* amorphous In-Ga oxide (In:Ga = 2:1), Ga atom (bonded to 5 O; 3.61 Å from the defect) at interstitial H (charge -1; as a hydroxyl; nearest metals Ga at 2.4 Å, In at 2.7 Å, In at 2.8 Å, Ga at 2.8 Å and In at 3.0 Å): r²SCAN (remark: not checked against measurements; a learned potential made the glass; it may ionize in a larger cell; metals trap two of the electrons, and in HSE06 such forms are almost never as stable as charge +1; without the cell's charged background, about 0.2 eV higher per unit of positive charge; with the core hole its sign may differ) initial-state Ga 1s binding-energy shift (relative to its element's mean in the defect-free film) -0.39 eV, initial-state Ga 1s binding-energy shift (relative to the same atom without the defect) -0.07 eV
* amorphous gallium-zinc oxide (1:1 Ga:Zn), Ga atom (bonded to 4 O; 3.57 Å from the defect) at an O vacancy holding two H (charge +2; as one H on metal and a hydroxyl; the missing O was bonded to 2 Ga and 1 Zn; nearest metals Zn at 1.7 Å, Ga at 1.8 Å, Ga at 3.0 Å, Ga at 3.1 Å and Ga at 3.6 Å): r²SCAN (remark: not checked against measurements; a learned potential made the glass; includes a lasting rearrangement of the glass; without the cell's charged background, about 0.2 eV higher per unit of positive charge; with the core hole its sign may differ) initial-state Ga 1s binding-energy shift (relative to its element's mean in the defect-free film) 0.18 eV, initial-state Ga 1s binding-energy shift (relative to the same atom without the defect) 0.37 eV
* amorphous Ga-Zn oxide (Ga:Zn = 2:1), Ga atom (bonded to 5 O; 3.95 Å from the defect) at an O vacancy (charge 0; the missing O was bonded to 2 Ga and 1 Zn; nearest metals Ga at 1.5 Å, Ga at 1.6 Å, Zn at 1.6 Å, Zn at 3.7 Å and Ga at 3.8 Å): r²SCAN (remark: not checked against measurements; a learned potential made the glass; with the core hole its sign may differ) initial-state Ga 1s binding-energy shift (relative to its element's mean in the defect-free film) -0.09 eV, initial-state Ga 1s binding-energy shift (relative to the same atom without the defect) 0.07 eV
* amorphous indium-gallium oxide (1:5 In:Ga), Ga atom (bonded to 5 O; 2.62 Å from the defect) at interstitial H (charge +1; as a hydroxyl; nearest metals Ga at 2.4 Å, Ga at 2.5 Å, Ga at 2.6 Å, Ga at 3.0 Å and Ga at 3.4 Å): r²SCAN (remark: not checked against measurements; a learned potential made the glass; without the cell's charged background, about 0.2 eV higher per unit of positive charge; with the core hole its sign may differ) initial-state Ga 1s binding-energy shift (relative to its element's mean in the defect-free film) -0.04 eV, initial-state Ga 1s binding-energy shift (relative to the same atom without the defect) 0.21 eV
* amorphous gallium-zinc oxide (1:2 Ga:Zn), Ga atom (neighbours O at 1.75, 1.78 and 1.80 Å; nearest metal Zn at 3.12 Å; 2.46 Å from the defect) at an O vacancy (charge +2; the missing O was bonded to 1 Ga and 2 Zn; nearest metals Zn at 2.1 Å, Zn at 2.1 Å, Ga at 2.5 Å, Zn at 2.9 Å and Zn at 3.3 Å): r²SCAN (remark: not checked against measurements; a learned potential made the glass; includes a lasting rearrangement of the glass; without the cell's charged background, about 0.2 eV higher per unit of positive charge; with the core hole its sign may differ) initial-state Ga 1s binding-energy shift (relative to its element's mean in the defect-free film) 0.98 eV, initial-state Ga 1s binding-energy shift (relative to the same atom without the defect) 1.62 eV
* amorphous Ga-Zn oxide (Ga:Zn = 5:1), Ga atom (bonded to 5 O; 3.12 Å from the defect) at interstitial H (charge -1; as a hydroxyl; nearest metals Ga at 2.2 Å, Zn at 2.5 Å, Ga at 2.5 Å, Ga at 2.7 Å and Ga at 3.1 Å): r²SCAN (remark: not checked against measurements; a learned potential made the glass; metals trap two of the electrons; includes a lasting rearrangement of the glass; without the cell's charged background, about 0.2 eV higher per unit of positive charge; with the core hole its sign may differ) initial-state Ga 1s binding-energy shift (relative to its element's mean in the defect-free film) -0.07 eV, initial-state Ga 1s binding-energy shift (relative to the same atom without the defect) -0.10 eV
* amorphous In-Ga-Zn oxide (In:Ga:Zn = 3:2:1), Ga atom (bonded to 4 O; 3.73 Å from the defect) at an O vacancy holding one H (charge +1; as H on metal; the missing O was bonded to 1 In, 1 Ga and 2 Zn; nearest metals Ga at 1.9 Å, Zn at 2.3 Å, In at 2.5 Å, Zn at 2.6 Å and Ga at 3.2 Å): r²SCAN (remark: not checked against measurements; a learned potential made the glass; includes a lasting rearrangement of the glass; without the cell's charged background, about 0.2 eV higher per unit of positive charge; with the core hole its sign may differ) initial-state Ga 1s binding-energy shift (relative to its element's mean in the defect-free film) 0.12 eV, initial-state Ga 1s binding-energy shift (relative to the same atom without the defect) -0.15 eV
* a-InGaZnO₄ at a low density of 5.24 g/cm³, Ga atom (bonded to 4 O; 3.68 Å from the defect) at an O vacancy with one H 4.2 Å away (charge -1; as H on metal; the missing O was bonded to 2 In and 1 Zn; the metals nearest to the vacant site are In at 1.6 Å, In at 1.8 Å, Zn at 2.2 Å, Zn at 2.6 Å and In at 3.4 Å): r²SCAN (remark: not checked against measurements; a learned potential made the glass; metals trap two of the electrons, and in HSE06 such forms are almost never as stable as charge +1; without the cell's charged background, about 0.2 eV higher per unit of positive charge; with the core hole its sign may differ) initial-state Ga 1s binding-energy shift (relative to its element's mean in the defect-free film) -0.24 eV, initial-state Ga 1s binding-energy shift (relative to the same atom without the defect) 0.00 eV
* a-InGaZnO (In:Ga:Zn = 1:2:1), Ga atom (bonded to 5 O; 3.89 Å from the defect) at interstitial H (charge -1; as H on metal; nearest metals Ga at 1.7 Å, In at 2.1 Å, Zn at 3.5 Å, Ga at 3.6 Å and Ga at 3.8 Å): r²SCAN (remark: not checked against measurements; a learned potential made the glass; usually not the lowest form at this charge; includes a lasting rearrangement of the glass; without the cell's charged background, about 0.2 eV higher per unit of positive charge; with the core hole its sign may differ) initial-state Ga 1s binding-energy shift (relative to its element's mean in the defect-free film) -0.24 eV, initial-state Ga 1s binding-energy shift (relative to the same atom without the defect) 0.07 eV
* amorphous indium-gallium oxide (1:2 In:Ga), Ga atom (bonded to 4 O; 2.99 Å from the defect) at interstitial H (charge +1; as a hydroxyl; nearest metals Ga at 2.5 Å, In at 2.9 Å, In at 2.9 Å, Ga at 3.0 Å and Ga at 3.2 Å): r²SCAN (remark: not checked against measurements; a learned potential made the glass; the structure isn't a minimum in HSE06; without the cell's charged background, about 0.2 eV higher per unit of positive charge; with the core hole its sign may differ) initial-state Ga 1s binding-energy shift (relative to its element's mean in the defect-free film) -0.16 eV, initial-state Ga 1s binding-energy shift (relative to the same atom without the defect) -0.02 eV
* a-InGaZnO (In:Ga:Zn = 1:3:6), Ga atom (bonded to 4 O and 1 H; to 4 O without the defect; 1.74 Å from the defect) at interstitial H (charge -1; as H on metal; nearest metals Zn at 1.7 Å, Ga at 1.7 Å, Zn at 2.5 Å, Zn at 2.9 Å and Zn at 3.1 Å): r²SCAN (remark: not checked against measurements; a learned potential made the glass; usually not the lowest form at this charge; without the cell's charged background, about 0.2 eV higher per unit of positive charge; with the core hole its sign may differ) initial-state Ga 1s binding-energy shift (relative to its element's mean in the defect-free film) -0.56 eV, initial-state Ga 1s binding-energy shift (relative to the same atom without the defect) -0.17 eV
* a-InGaZnO (In:Ga:Zn = 2:3:1), Ga atom (bonded to 5 O; 3.91 Å from the defect) at an O vacancy holding two H (charge +2; as one H on metal and a hydroxyl; the missing O was bonded to 1 In, 2 Ga and 1 Zn; nearest metals Ga at 1.8 Å, Ga at 2.3 Å, In at 2.4 Å, Zn at 2.8 Å and Ga at 3.4 Å): r²SCAN (remark: not checked against measurements; a learned potential made the glass; without the cell's charged background, about 0.2 eV higher per unit of positive charge; with the core hole its sign may differ) initial-state Ga 1s binding-energy shift (relative to its element's mean in the defect-free film) -0.34 eV, initial-state Ga 1s binding-energy shift (relative to the same atom without the defect) 0.17 eV